Computed values

a mean-field microkinetic model on rev-vdW-DF2 (worse than guessing on published processes) gives thermal ALD of W on W(110) from W(C6H6)2, then HI, then H2 (doses: 10 Pa for 2 s then 100 Pa for 10 s then 100 Pa for 10 s, with 5 s purges) (remark: this model missed its lab check; the model has no sink for the precursor's carbon, so any that stays limits growth; no growth of W, with solid WC favoured; that may be false, as this functional puts deposition too far uphill; the lack of growth may be false, as a ligand can't leave in the model) a net W atom uptake per ALD cycle at 100 °C of 0.00 atoms/nm².
rev-vdW-DF2 predicts that NH3 on Ir(111) with 6.8 preadsorbed CN per nm² (1.03 nm² cell) (remark: this method missed its lab check on clean surfaces; the search may have missed a lower arrangement of the layer) has an energy of adsorption (negative = exothermic) of -2.13 eV and an E_ads − E_ads(clean surface), positive if weaker of -0.83 eV.
r²SCAN-D4/SMD//B3LYP-D4 predicts that the aqueous oxidation of the Ge-H bond of Ge(GeH3)3-H (a cluster model of germanium) by ClO⁻ (3 further explicit waters, etchant at 1 mol/L, one-step oxidation) (remark: this method missed its lab check) has a ΔG of the reactant complex vs. separated reactants (25 °C) of 29.4 kJ/mol, a Gibbs energy of the transition state relative to the separated reactants (Ge-O forms, H-O forms, Ge-H breaks and O-Cl breaks, 25 °C) of 58.5 kJ/mol and a Gibbs free energy of the product complex relative to the separated reactants at 25 °C of -310.0 kJ/mol.
HSE06 on r²SCAN+rVV10 geometries predicts that wurtzite-phase AlN in which 25% of the cations are replaced by magnesium and 25% by zirconium, with the substituents filling neighboring basal cation layers one by one (stress-free, Al24Mg12Zr12N48 cell) (remark: this method missed its lab check) has a calculated Eg (counting any defect levels) of 2.9 eV.
rev-vdW-DF2//r²SCAN+rVV10 predicts that the reaction Li* + F* + H2O(g) → Li vacancy + Li(OH)(g) + HF(g) at a top Li atom (originally bonded to 5 F) on LiF(100) (1.18 nm² cell) (remark: r2SCAN+rVV10 missed its lab check on which materials etch) has an overall reaction energy, normalized per atom removed of 4.54 eV.
r²SCAN with HSE06 band edges + a hydrogenic model with r²SCAN's band mass predicts that a substitutional silicon impurity at the gallium site in cubic ordered Ga0.25Al0.75P [P-43m] (an ordered alloy, in the growth that favours it most, with chemical potentials relative to the elements of -0.25 eV for Si and -0.94 eV for Ga) (remark: not checked against measurements) has an E_f(q = 0, EF = E_VBM) of 0.98 eV.
HSE06 gives a substitutional germanium impurity at the silicon site neighboring a substitutional boron impurity at the carbon site in 4H-silicon carbide (4H polytype, charge 0, spin 1/2, on the hexagonal site of Si and the quasi-cubic site of C, about C1 symmetry) a N↑ − N↓ summed over all B atoms of 0.31 electrons, a N↑ − N↓ summed over all C atoms of 0.49 electrons, a N↑ − N↓ summed over all Ge atoms of 0.07 electrons and a N↑ − N↓ summed over all Si atoms of 0.13 electrons.
HSE06 predicts that V_O with NH added, near the amorphous HfO2/amorphous SiO2 interface (1.2 Å into the amorphous HfO2 from interface 1) (remark: one site in one model; the passivant doesn't stay bonded at the defect; this method missed its lab check) has an isotropic 14N hyperfine splitting constant of the atom bearing the most spin density, in the +3 charge state of 38.8 MHz.
r²SCAN gives a substitutional zirconium impurity at the silicon site neighboring a substitutional gallium impurity at the silicon site in α-quartz silicon dioxide [P3221] (net spin 1 μB at charge 0 and 0 μB at charge -1) (remark: the pair isn't bound at some charges; such values missed their lab check) an effective phonon energy ħΩ in charge state 0, along the 0/-1 configuration coordinate of 21 meV, a relaxation energy in charge state -1, from the equilibrium geometry of charge state 0 of 1.40 eV, a Huang–Rhys factor for lattice relaxation after the charge-state change 0 → -1, evaluated in charge state -1 of 47, an effective phonon energy ħΩ in charge state -1, along the 0/-1 configuration coordinate of 24 meV and a PL FWHM (0 K, electron capture, initial charge 0) of 0.65 eV.
r²SCAN+rVV10 predicts that the band of the O-H stretch of hydrogen-bonded OH bonded to Ga and In (one mode per cell) at the reacting site before the step O-SiH2(NHtBu)* + H2O → O-SiH2(OH)* + tBuNH2 (earlier: SiH2(NHtBu)2 binds at O-H and loses NHtBu as tBuNH2) on amorphous InGaZnO4 with 6.9 OH per nm² (1.2 nm² cell) (remark: one small patch, and a learned potential made the glass) has an average length of the stretching bonds of 0.991 angstrom, a k∥ (Cartesian, interatomic, along the bond) of 36.2 eV/Å² and a H···N hydrogen bond distance of 1.88 angstrom.
r²SCAN on HSE06 geometries predicts that a substitutional mercury impurity at the silicon site in zinc-blende Si0.5Ge0.5 [F-43m] (an ordered alloy, charge 0, spin 1, about C3v symmetry, nucleus: Ge with 3 Si at 2.37 Å and 1 Hg at 2.49 Å, 4.23 Å from the atom with the most spin) (remark: the ground state is unsure) has a spin density integrated over the atom's Voronoi cell of 0.005 electrons.
harmonic transition-state theory on r²SCAN+rVV10//rev-vdW-DF2 gives the dissociation of adsorbed Ru(C2H5)Cl3 into adsorbed Ru(C2H4)Cl3 and H on the Al/Ru-terminated RuAl(110) surface (remark: the same calculation in rev-vdW-DF2 missed its lab check on barriers; the slab's lower magnetic state isn't used) a log10(kf/s⁻¹) at 200 °C of 9.1, a log10(kf/s⁻¹) at 300 °C of 9.8, a log10(kf/s⁻¹) at 400 °C of 10.2 and a log10(k_rev/s⁻¹) at 300 °C, per site at unit coverages of 6.2.